Formula & Space group & System & Theory & Result \\
\hline
CrWSi$_{2}$C$_{4}$ & #156 & - & vdW-DF-cx & density of states within about 0.2 eV of the Fermi level 0.389 states/eV per atom; spin polarisation near the Fermi level 4.63 %; largest spin moment on one atom 1.808 μB \\
LiBaBi & P4/nmm & - & HSE03 & computed smallest direct gap 0.576 eV \\
Sr2Zn3 & Immm & - & MACE-MPA-0 (machine-learned potential) & volume 27.0 Å³/atom \\
4H-SiC & P63mc & -1.5% biaxial strain in the (10-10) plane & EDIP (force field) & energy relative to the unstrained cell 7.289 meV/atom; mean in-plane stress, positive in tension -7.628 GPa \\